DFT results

According to r2SCAN+rVV10, In4Al3N7 [R3m] (remark: doubtful: it includes the strain energy of another functional's geometry) has a formation energy of -0.51 eV per atom.
According to RPA@r2SCAN, the titanium rhodium nickel boride Ti2Rh4Ni2B [I4/mmm] (remark: doubtful: it includes the strain energy of another functional's geometry) has a formation energy of -0.61 eV per atom.
At the MACE-MPA-0 (machine-learned potential) level, the cadmium zinc oxide Cd2ZnO3 [P-3m1] shows a formation energy of -1.22 eV per atom.
At the r²SCAN level, NbSbTe [P4/nmm] shows a formation energy of -0.02 eV per atom.
At the MACE-MPA-0 (machine-learned potential) level, FeCoNi2 [Pmm2] shows a formation energy of -0.06 eV per atom.
At the GGA-PBEsol level, Y2Al3BN6 [R3] shows a formation energy of -1.31 eV per atom.
According to HSE, the lanthanum platinum phosphide LaPt2P [Cmmm] (remark: doubtful: it includes the strain energy of another functional's geometry) has a formation energy of -1.27 eV per atom.
At the SevenNet-l3i5 (machine-learned potential) level, chromium disulfide (CrS2) [I-42d] (remark: doubtful: it includes the strain energy of another functional's geometry) shows a formation energy of -0.36 eV per atom.
At the HSE level, the titanium ruthenium nickel silicide Ti2RuNi2Si5 [P4/mmm] (remark: doubtful: it includes the strain energy of another functional's geometry) shows a formation energy of -0.49 eV per atom.
According to PET-MAD-S 1.6 (machine-learned potential), ScAuGa intermetallic [P-6m2] has a formation energy of -0.80 eV per atom.
According to MACE-MPA-0 (machine-learned potential), LiAlSnPbO6 [R3] has a formation energy of -1.95 eV per atom.
According to GGA-PBEsol, Al4Ta3NbO16 [C2] has a formation energy of -2.98 eV per atom.
At the r2SCAN+rVV10 level, Zr4Ni5Pt3Sn4 intermetallic [P-43m] shows a formation energy of -0.62 eV per atom.
At the MS0 level, the calcium yttrium selenide CaYSe2 [R-3m] shows a formation energy of -1.99 eV per atom.
According to WC, ScInPbCl6 [P312] has a formation energy of -1.74 eV per atom.
At the LAK level, HfZr3Co4Pt4In4 [P-43m] (remark: doubtful: it includes the strain energy of another functional's geometry) shows a formation energy of -0.65 eV per atom.
At the GGA-PBEsol level, Ti4CoAu3 intermetallic [P4/mmm] shows a formation energy of -0.39 eV per atom.
According to MS-PBEl, SrCuBi intermetallic [P-6m2] has a formation energy of -0.53 eV per atom.
According to GGA-PBEsol, the gallium aluminum arsenide Ga4Al3As7 [R3] has a formation energy of -0.36 eV per atom.
At the r²SCAN level, the magnesium cobalt bismuth oxide MgCo2BiO6 [R3] shows a formation energy of -1.52 eV per atom.
At the PET-OMat-S (machine-learned potential) level, Fe2IrAl3 intermetallic [P4/mmm] shows a formation energy of -0.55 eV per atom.
According to AM05, AgZnCdTlS4 [Ama2] (remark: doubtful: it includes the strain energy of another functional's geometry) has a formation energy of -0.38 eV per atom.
According to LAK, the tantalum niobium selenide TaNbSe5 [Pm] (remark: doubtful: it includes the strain energy of another functional's geometry) has a formation energy of -0.40 eV per atom.
At the GGA-PBEsol level, Sr2Au2CoO2Se2 [I4/mmm] shows a formation energy of -1.21 eV per atom.